Simulation summary

| compound | space group | functional | remark | energy of mixing from HfTiN2O and HfTiN2S in the I4mm structure [meV/atom] |
|---|---|---|---|---|
| Hf2N4OSTi2 | Amm2 | r2SCAN | doubtful: the cell and its end members may not have kept one structure | 68.70 |